Calculated properties

Task: estimate the r²SCAN+rVV10 result for MgAl2Se4 (Cmmm, No. 65).
Answer: density 4.01 g/cm³, energy above competing phases 39 meV/atom and cohesive energy 3.99 eV/atom